Computed values

Q: What does DFT-r2SCAN give for monoclinic GaAlSbAs (space group #6) (remark: doubtful: it includes the strain energy of another functional's geometry)?
A: The ΔH_mix relative to GaAlSb2 (R3m) and GaAlAs2 (R3m) is 38.29 meV atom⁻¹.